Simulation summary

The band of the rock of CH3 bonded to Al (5 modes per cell) at the reacting site after the step O-SiMe3* + Al2Me6 → O-Al2Me5* + SiMe4 (earlier: SiMe3(NMe2) binds at O-H and loses NMe2 as HNMe2) on α-cristobalite SiO2(101) with a single-silanol density of 4.9 nm⁻² (lateral cell size 1.6 nm²) was studied in DFT-PBEsol (remark: such values missed their lab check in r2SCAN+rVV10; the product may have lower forms; less sure, as it couples to atoms that were held), where its intensity-weighted average harmonic wavenumber equals 606 1/cm.